DFT results

Q: What does PBE0-D3(BJ)/SMD//B3LYP-D4 give for low-k OSG Si-O scission by HF with HCl (aqueous, cluster model Si(OSiH$_3$)(CH$_3$)$_2$-OSiH$_3$) (reactants plus 3 explicit H2O, preformed etchant complex conc. 1 M, associative mechanism) (remark: this method missed its lab check)?
A: The ΔG$_{RC}$ relative to isolated reactants (T = 25 °C) is 26.4 kJ/mol, the free energy of TS1 with respect to the isolated reactants at 25 °C (Si–F formation with 3 H transfers) is 83.5 kJ/mol, the relative Gibbs energy of the intermediate adduct (25 °C, separated reactants taken as zero) is 77.9 kJ/mol and the product-complex free energy at 25 °C, referenced to the free reactants is 19.7 kJ/mol.

Q: What does r²SCAN-D4/SMD//B3LYP-D4 give for Ge-N bond breaking by aqueous HCl etchant on surface-oxidized Ge nitride (surface cluster model GeF$_3$-NHGe(OH)$_3$) (reactants plus 3 explicit H2O, preformed etchant complex conc. 1 M, associative mechanism) (remark: this method missed its lab check)?
A: The ΔG$_{RC}$ relative to isolated reactants (T = 25 °C) is 14.8 kJ/mol, the free energy of intermediate 1 (adduct) at 25 °C with respect to the separated reactants is -26.4 kJ/mol, the relative Gibbs energy of TS2 (hydrogen transfer, 25 °C, separated reactants as zero) is -22.9 kJ/mol, the ΔG(IM2) relative to isolated reactants (adduct, T = 25 °C) is -28.7 kJ/mol, the free-energy change at 25 °C on going from the isolated reactants to the third transition state (formation of the Ge-O bond) is -20.4 kJ/mol and the Gibbs free energy of the third intermediate (adduct) relative to the separated reactants at 25 °C is -73.5 kJ/mol.

Q: What does LC-ωPBE-D3(BJ)/SMD//B3LYP-D4 give for the aqueous oxidation of the Si-Ge bond of Si(OH)2-Ge on an edge of a ten-atom cage cut from silicon and capped with H, as on a (100) face, with Si elsewhere (a cluster model of SiGe) by H2O2 (3 additional explicit water molecules, 1 M etchant, stepwise oxidation) (remark: this method missed its lab check)?
A: The ΔG$_{RC}$ relative to isolated reactants (T = 25 °C) is 15.2 kJ/mol, the free energy of intermediate 1 (adduct) at 25 °C with respect to the separated reactants is 70.3 kJ/mol, the TS2 free energy vs. free reactants (2 H transfers, 25 °C) is 74.9 kJ/mol, the ΔG(IM2) relative to isolated reactants (adduct, T = 25 °C) is 51.4 kJ/mol, the Gibbs energy of the third transition state relative to the separated reactants (Ge-O forms, Si-Ge breaks, O-O breaks and 3 H transfers, 25 °C) is 102.1 kJ/mol and the product-complex free energy at 25 °C, referenced to the free reactants is -425.9 kJ/mol.

Task: estimate the ωB97M-V/C-PCM//B3LYP-D4 result for B–F hydrolysis of [BF$_3$-F]⁻ (aq, HF-assisted) (1 M etchant, +3 explicit H2O, direct reaction, no adduct formed) (remark: this method missed its lab check).
Answer: ΔG$_{RC}$ relative to isolated reactants (T = 25 °C) 28.5 kJ/mol, G$_{rel}$ of the TS (B–O formation + B–F scission + 3 H transfers, 25 °C, zero at isolated reactants) 139.8 kJ/mol and product-complex free energy at 25 °C, referenced to the free reactants 51.1 kJ/mol